First-principles data

non-crystalline TiSiLaNbOx (Ti:Si:La:Nb = 50:24:13:13) was studied in r²SCAN+rVV10 (remark: a learned potential made the glass; this method failed its lab check; its conductivities tend to be low), where its κ$_{AF}$ at 600 K equals 1.05 W m⁻¹ K⁻¹.
melt-quenched amorphous Si$_{0.863}$N$_{0.138}$:H (20 at.% H, ρ = 2.355 g/cm³) was studied in r²SCAN+rVV10 (remark: a learned potential made the glass), where its glass-limit thermal conductivity at 300 K from Cahill's formula equals 1.2 W m⁻¹ K⁻¹, its high-temperature k$_{min}$ from the Cahill model equals 1.5 W m⁻¹ K⁻¹, its longitudinal sound velocity v$_l$ equals 7.72 km s⁻¹ and its transverse sound velocity v$_t$ equals 4.37 km s⁻¹.
a-Co-Fe-P-Si (30 at.% Fe, 23 at.% P and 12 at.% Si, balance Co) was studied in DFT-r2SCAN (remark: a learned potential made the glass), where its specific heat capacity in the harmonic approximation at 500 K equals 0.497 kJ/(kg K) and its specific heat capacity in the harmonic approximation at 600 K equals 0.504 kJ/(kg K).
melt-quenched amorphous strontium tantalum zirconium oxide (Sr$_{0.39}$Ta$_{0.31}$Zr$_{0.3}$O$_{1.765}$) was studied in r²SCAN+rVV10 (remark: a learned potential made the glass), where its glass-limit thermal conductivity at 300 K from Cahill's formula equals 0.75 W m⁻¹ K⁻¹, its high-temperature k$_{min}$ from the Cahill model equals 0.81 W m⁻¹ K⁻¹, its longitudinal sound velocity v$_l$ equals 4.36 km s⁻¹ and its transverse sound velocity v$_t$ equals 2.25 km s⁻¹.